{"formula": "bond scission of adsorbed CH2CHO that gives CH2CO* and H* on molybdenum (110)", "xc": "harmonic transition-state theory on r2SCAN+rVV10//rev-vdW-DF2", "remark": "the same calculation in rev-vdW-DF2 missed its lab check on barriers", "log10 of the rate constant of the forward reaction in s⁻¹ at 200 °C": 8.1, "log10 of the rate constant of the forward reaction in s⁻¹ at 300 °C": 9.1, "log10 of the rate constant of the forward reaction in s⁻¹ at 400 °C": 9.7, "log10 k_b (s⁻¹ per site, unit coverages) at 300 °C": 5.2}
{"formula": "reaction Ti(CH3)F3* → TiF3* + CH3* on Al-terminated γ-TiAl(110)", "xc": "harmonic transition-state theory on rev-vdW-DF2", "remark": "this method missed its lab check on barriers", "log10 of the rate constant of the forward reaction in s⁻¹ at 200 °C": 3.5, "log10 of the rate constant of the forward reaction in s⁻¹ at 300 °C": 5.3, "log10 of the rate constant of the forward reaction in s⁻¹ at 400 °C": 6.5, "log10 k_b (s⁻¹ per site, unit coverages) at 300 °C": 9.7}